DFT-r2SCAN gives Ti<sub>4</sub>ZnPN<sub>2</sub> [P-6m2, No. 187] a principal component of the electric field gradient at the zinc site of -9.53 ×10²¹ V/m², a η<sub>Q</sub>(Zn) of 0.00, a magnitude of e²qQ/h at the Zn site of 28.1 MHz, a Zn NQR frequency ν<sub>NQR</sub> (highest line) of 8.43 MHz, a principal component of the electric field gradient at the phosphorus site of -2.82 ×10²¹ V/m² and a η<sub>Q</sub>(P) of 0.00.
DFT-r2SCAN predicts that ZrFe2SiP [I4mm] has a principal component of the electric field gradient at the zirconium site of -5.68 ×10²¹ V/m², a η<sub>Q</sub>(Zr) of 0.00, a magnitude of e²qQ/h at the Zr site of 24.2 MHz, a Zr NQR frequency ν<sub>NQR</sub> (highest line) of 7.25 MHz, a principal component of the electric field gradient at the iron site of 1.17 ×10²¹ V/m² and a η<sub>Q</sub>(Fe) of 0.37.
DFT-r2SCAN gives Y3Ru3Ge2Si [P-62m] a principal component of the electric field gradient at the germanium site of 2.85 ×10²¹ V/m², a η<sub>Q</sub>(Ge) of 0.00, a magnitude of e²qQ/h at the Ge site of 13.5 MHz, a Ge NQR frequency ν<sub>NQR</sub> (highest line) of 2.25 MHz, a principal component of the electric field gradient at the silicon site of -0.36 ×10²¹ V/m² and a η<sub>Q</sub>(Si) of 0.00.
r2SCAN+U gives potassium copper plutonium oxide (K<sub>2</sub>CuPu<sub>3</sub>O<sub>12</sub>) [P-1, No. 2] a principal component of the electric field gradient at the potassium site of -1.56 ×10²¹ V/m², a η<sub>Q</sub>(K) of 0.73, a magnitude of e²qQ/h at the K site of 2.28 MHz, a K NQR frequency ν<sub>NQR</sub> (highest line) of 1.24 MHz, a principal component of the electric field gradient at the copper site of -9.82 ×10²¹ V/m² and a η<sub>Q</sub>(Cu) of 0.21.
DFT-r2SCAN predicts that intermetallic TiFe<sub>4</sub>Sn [F-43m, No. 216] has a principal component of the electric field gradient at the titanium site of 0.00 ×10²¹ V/m², a principal component of the electric field gradient at the iron site of -9.98 ×10²¹ V/m², a η<sub>Q</sub>(Fe) of 0.00 and a principal component of the electric field gradient at the tin site of 0.00 ×10²¹ V/m².
DFT-r2SCAN gives Ti5Sn3As [P63/mcm] a principal component of the electric field gradient at the tin site of -11.6 ×10²¹ V/m², a η<sub>Q</sub>(Sn) of 0.91, a principal component of the electric field gradient at the arsenic site of 13.3 ×10²¹ V/m², a η<sub>Q</sub>(As) of 0.00, a magnitude of e²qQ/h at the As site of 100 MHz and an As NQR frequency ν<sub>NQR</sub> (highest line) of 50.2 MHz.
DFT-r2SCAN predicts that intermetallic Ca<sub>3</sub>Mg<sub>9</sub>Ag<sub>2</sub> [Immm, No. 71] has a principal component of the electric field gradient at the silver site of -5.44 ×10²¹ V/m² and a η<sub>Q</sub>(Ag) of 0.53.
r2SCAN+rVV10 predicts that Ba5Sn2Bi5 [C2/m] has a principal component of the electric field gradient at the tin site of -19.6 ×10²¹ V/m² and a η<sub>Q</sub>(Sn) of 0.28.
r2SCAN+U gives cesium sodium chromium oxide (CsNa<sub>2</sub>CrO<sub>4</sub>) [I-42m, No. 121] a principal component of the electric field gradient at the oxygen site of 3.83 ×10²¹ V/m², a η<sub>Q</sub>(O) of 0.98, a magnitude of e²qQ/h at the O site of 2.37 MHz and an O NQR frequency ν<sub>NQR</sub> (highest line) of 0.630 MHz.
r2SCAN+rVV10 predicts that intermetallic Ag<sub>2</sub>SnBi [Pbcm, No. 57] has a principal component of the electric field gradient at the tin site of 6.22 ×10²¹ V/m², a η<sub>Q</sub>(Sn) of 0.37, a principal component of the electric field gradient at the bismuth site of 11.3 ×10²¹ V/m², a η<sub>Q</sub>(Bi) of 0.40, a magnitude of e²qQ/h at the Bi site of 116 MHz and a Bi NQR frequency ν<sub>NQR</sub> (highest line) of 19.0 MHz.
DFT-r2SCAN gives intermetallic Sc<sub>2</sub>ZrRu<sub>3</sub> [P4/mmm, No. 123] a principal component of the electric field gradient at the scandium site of 0.10 ×10²¹ V/m², a η<sub>Q</sub>(Sc) of 0.00, a magnitude of e²qQ/h at the Sc site of 0.511 MHz, a Sc NQR frequency ν<sub>NQR</sub> (highest line) of 0.110 MHz, a principal component of the electric field gradient at the zirconium site of -0.50 ×10²¹ V/m² and a η<sub>Q</sub>(Zr) of 0.00.
r2SCAN+rVV10 predicts that indium tantalum telluride (In<sub>2</sub>Ta<sub>3</sub>Te<sub>6</sub>) [R32, No. 155] has a principal component of the electric field gradient at the indium site of -0.76 ×10²¹ V/m², a η<sub>Q</sub>(In) of 0.00, a magnitude of e²qQ/h at the In site of 14.2 MHz, an In NQR frequency ν<sub>NQR</sub> (highest line) of 2.36 MHz, a principal component of the electric field gradient at the tellurium site of -5.13 ×10²¹ V/m² and a η<sub>Q</sub>(Te) of 0.58.
r2SCAN+U predicts that LaZnNiFeO<sub>6</sub> [Cm, No. 8] has a principal component of the electric field gradient at the iron site of 0.40 ×10²¹ V/m² and a η<sub>Q</sub>(Fe) of 0.58.
DFT-r2SCAN predicts that sodium lanthanum platinum oxide (NaLa<sub>2</sub>PtO<sub>6</sub>) [P2<sub>1</sub>/c, No. 14] has a principal component of the electric field gradient at the sodium site of 0.61 ×10²¹ V/m², a η<sub>Q</sub>(Na) of 0.86, a magnitude of e²qQ/h at the Na site of 1.53 MHz, a Na NQR frequency ν<sub>NQR</sub> (highest line) of 0.853 MHz, a principal component of the electric field gradient at the lanthanum site of -9.66 ×10²¹ V/m² and a η<sub>Q</sub>(La) of 0.17.
DFT-r2SCAN predicts that CaScIn [Pnma] has a principal component of the electric field gradient at the calcium site of -0.78 ×10²¹ V/m², a η<sub>Q</sub>(Ca) of 0.71, a magnitude of e²qQ/h at the Ca site of 0.768 MHz, a Ca NQR frequency ν<sub>NQR</sub> (highest line) of 0.156 MHz, a principal component of the electric field gradient at the scandium site of 1.20 ×10²¹ V/m² and a η<sub>Q</sub>(Sc) of 0.80.
DFT-r2SCAN predicts that intermetallic LaCoAl<sub>4</sub> [Pmma, No. 51] has a principal component of the electric field gradient at the lanthanum site of 6.80 ×10²¹ V/m², a η<sub>Q</sub>(La) of 0.59, a magnitude of e²qQ/h at the La site of 33.9 MHz, a La NQR frequency ν<sub>NQR</sub> (highest line) of 6.99 MHz, a principal component of the electric field gradient at the cobalt site of -1.69 ×10²¹ V/m² and a η<sub>Q</sub>(Co) of 0.21.
DFT-r2SCAN gives CaAl3Si [I4mm] a principal component of the electric field gradient at the calcium site of -0.09 ×10²¹ V/m², a η<sub>Q</sub>(Ca) of 0.97, a magnitude of e²qQ/h at the Ca site of 0.090 MHz, a Ca NQR frequency ν<sub>NQR</sub> (highest line) of 0.017 MHz, a principal component of the electric field gradient at the silicon site of -0.24 ×10²¹ V/m² and a η<sub>Q</sub>(Si) of 0.26.
r2SCAN+rVV10 gives Rb<sub>3</sub>TaTe<sub>2</sub>Se<sub>2</sub> [Fmm2, No. 42] a principal component of the electric field gradient at the selenium site of -2.48 ×10²¹ V/m² and a η<sub>Q</sub>(Se) of 0.64.
DFT-r2SCAN predicts that K₂PdU₃O₁₂ [R3̄m, rhombohedral] has a principal component of the electric field gradient at the potassium site of -0.199 ×10²¹ V/m², a η<sub>Q</sub>(K) of 0.00, a magnitude of e²qQ/h at the K site of 0.290 MHz, a K NQR frequency ν<sub>NQR</sub> (highest line) of 0.145 MHz, a principal component of the electric field gradient at the uranium site of 16.5 ×10²¹ V/m² and a η<sub>Q</sub>(U) of 0.18.
DFT-r2SCAN gives intermetallic LaUBe<sub>26</sub> [F432, No. 209] a principal component of the electric field gradient at the lanthanum site of 0.00 ×10²¹ V/m² and a principal component of the electric field gradient at the uranium site of 0.00 ×10²¹ V/m².
r2SCAN+rVV10 gives C<sub>13</sub>H<sub>8</sub>O<sub>3</sub>S [C2/c, No. 15] a principal component of the electric field gradient at the sulfur site of -0.93 ×10²¹ V/m², a η<sub>Q</sub>(S) of 0.44, a magnitude of e²qQ/h at the S site of 1.56 MHz and a S NQR frequency ν<sub>NQR</sub> (highest line) of 0.803 MHz.
DFT-r2SCAN gives Ni2BiS [I-42d] a principal component of the electric field gradient at the nickel site of -2.60 ×10²¹ V/m², a η<sub>Q</sub>(Ni) of 0.59, a magnitude of e²qQ/h at the Ni site of 10.2 MHz, a Ni NQR frequency ν<sub>NQR</sub> (highest line) of 5.37 MHz, a principal component of the electric field gradient at the bismuth site of -48.4 ×10²¹ V/m² and a η<sub>Q</sub>(Bi) of 0.00.
DFT-r2SCAN gives intermetallic CoPd<sub>6</sub>Au [P4/mmm, No. 123] a principal component of the electric field gradient at the cobalt site of -3.21 ×10²¹ V/m², a η<sub>Q</sub>(Co) of 0.00, a magnitude of e²qQ/h at the Co site of 32.6 MHz and a Co NQR frequency ν<sub>NQR</sub> (highest line) of 6.99 MHz.
DFT-r2SCAN gives nadorite (PbSbO<sub>2</sub>Cl) a principal component of the electric field gradient at the oxygen site of 4.60 ×10²¹ V/m², a η<sub>Q</sub>(O) of 0.80, a magnitude of e²qQ/h at the O site of 2.85 MHz, an O NQR frequency ν<sub>NQR</sub> (highest line) of 0.779 MHz, a principal component of the electric field gradient at the chlorine site of -0.66 ×10²¹ V/m² and a η<sub>Q</sub>(Cl) of 0.72.